DFT results

U2Fe2Sn (P4/mbm), (100) surface, 10.8 Å film; r2SCAN (remark: doubtful: it includes the strain energy of another functional's geometry); surface energy per unit area: 1.7 J/m²
InGa2BAs4 (Cm), (010) face, slab thickness = 7.8 Å; PBEsol; surface energy per unit area: 0.5 J/m²
Ti4PtZn (P4/mmm), (110) surface, 8.8 Å film; SevenNet-l3i5 (machine-learned potential); surface energy per unit area: 1.3 J/m²
Sr4RhAg2 (C2/m), (110) face, slab thickness = 4.4 Å; r2SCAN+rVV10 (remark: doubtful: it includes the strain energy of another functional's geometry); surface energy per unit area: 0.7 J/m²
RuZn3 (I4/mmm), (100) surface, 7.4 Å film; HSE06 (remark: doubtful: it includes the strain energy of another functional's geometry); surface energy per unit area: 1.7 J/m²
CsRbIn2O2 (Cm), (010) surface, 3.6 Å film; PBEsol (remark: doubtful: the cells may differ in a second way, such as a distortion that only some of them made, so their differences needn't come from the stated change); surface energy per unit area: 0.2 J/m²
WNi3Zn2 (P4/mmm), (101) face, slab thickness = 5.1 Å; r2SCAN; surface energy per unit area: 2.3 J/m²
Pt2Au (I4/mmm), (110) face, slab thickness = 9.9 Å; PBEsol; surface energy per unit area: 1.9 J/m²
Cs2KNiF6 (Fm-3m), (110) face, slab thickness = 12.5 Å; CHGNet 0.3.0 (machine-learned potential); surface energy per unit area: 0.3 J/m²
TiGe (Cmcm), (001) face, slab thickness = 12.8 Å; GAM (remark: doubtful: it includes the strain energy of another functional's geometry); surface energy per unit area: 1.5 J/m²
BaIrP (Cmce), (001) face, slab thickness = 15.4 Å; PET-MAD-S 1.6 (machine-learned potential); surface energy per unit area: 1.3 J/m²
CdGeTeO6 (P312), (11-20) face, slab thickness = 7.6 Å; r2SCAN+rVV10; surface energy per unit area: 1.7 J/m²
InAlTe3 (Cc), (010) face, slab thickness = 6.4 Å; r2SCAN; surface energy per unit area: 0.3 J/m²
LaPtAs (I41md), (110) surface, 7.4 Å film; HSE06 (remark: doubtful: it includes the strain energy of another functional's geometry); surface energy per unit area: 1.0 J/m²
MgLaCuZn (F-43m), (110) surface, 4.9 Å film; PET-MAD-S 1.6 (machine-learned potential); surface energy per unit area: 0.9 J/m²
ordered In0.5Al0.5S (Ima2), (010) face, slab thickness = 18.0 Å; PBEsol; surface energy per unit area: 0.4 J/m²
CdSnS2 (P63mc), (11-20) face, slab thickness = 4.0 Å; HISS (remark: doubtful: it includes the strain energy of another functional's geometry); surface energy per unit area: 0.2 J/m²
Rb2ZrCl4Br2 (I4/m), (101) face, slab thickness = 6.0 Å; PET-MAD-S 1.6+D3(BJ) (machine-learned potential); surface energy per unit area: 0.1 J/m²
FrMnBr3 (P63/mmc), (10-10) face, slab thickness = 13.2 Å; r2SCAN+rVV10 (remark: not the ground state; doubtful: it includes the strain energy of another functional's geometry); surface energy per unit area: 0.2 J/m²
AgH3NBr (P21/m), (010) surface, 14.8 Å film; PET-OMat-S (machine-learned potential); surface energy per unit area: 0.1 J/m²
Mn5Co (Cmmm), (100) face, slab thickness = 7.0 Å; LDA (remark: doubtful: it includes the strain energy of another functional's geometry); surface energy per unit area: 4.2 J/m²
MgZr3 (Pmmn), (001) face, slab thickness = 11.0 Å; MS-B86bl; surface energy per unit area: 1.4 J/m²
NiCuAl (Cmcm), (001) face, slab thickness = 5.7 Å; HSE12s (remark: doubtful: it includes the strain energy of another functional's geometry); surface energy per unit area: 1.9 J/m²
PdNi (C2/m), (001) face, slab thickness = 4.3 Å; r2SCAN (remark: doubtful: it includes the strain energy of another functional's geometry); surface energy per unit area: 2.0 J/m²
Pd4Au3 (Immm), (010) face, slab thickness = 3.9 Å; MACE-MPA-0 (machine-learned potential); surface energy per unit area: 1.3 J/m²
ordered Hg0.2Zn0.8Te (Imm2), (100) face, slab thickness = 6.5 Å; r2SCAN; surface energy per unit area: 0.3 J/m²
Ti3Al (P63/mmc), (10-11) surface, 16.8 Å film; PBEsol; surface energy per unit area: 2.3 J/m²
CrCdO6I (P312), (11-20) face, slab thickness = 10.2 Å; HSE06 (remark: not the ground state); surface energy per unit area: 0.9 J/m²
NiAuSn6 (R-3), (10-10) face, slab thickness = 9.2 Å; PBEsol; surface energy per unit area: 0.5 J/m²
Pd4AuIn (C2/m), (100) face, slab thickness = 4.2 Å; PET-MAD-S 1.6 (machine-learned potential); surface energy per unit area: 1.6 J/m²
ScNbSi (I4/mmm), (100) face, slab thickness = 3.8 Å; r2SCAN; surface energy per unit area: 2.0 J/m²
Pd2Al (Pnma), (001) surface, 11.7 Å film; HSE03 (remark: doubtful: it includes the strain energy of another functional's geometry); surface energy per unit area: 1.7 J/m²